initially bare NiAl(110), then modified (added Cl: 8.7 per nm²), recoil ejection of Cl from the surface, kick along the outward normal to the Cl atom, which has 1 Cl-Ni and 2 Cl-Al bonds to the surface and is outermost, 0.92 nm² cell at 0 K, one trajectory after a recoil of 3.829 eV by r2SCAN molecular dynamics (remark: the fragment may still share charge with the slab where its flight was stopped) => displacement of Cl along the outward surface normal after 13.2 fs 0.58 Å, displacement of Cl along the outward surface normal after 24.57 fs 1.03 Å, displacement of Cl along the outward surface normal after 40.43 fs 1.56 Å, displacement of Cl along the outward surface normal after 55.98 fs 2.00 Å, displacement of Cl along the outward surface normal after 78.04 fs 2.53 Å, displacement of Cl along the outward surface normal after 101.41 fs 3.02 Å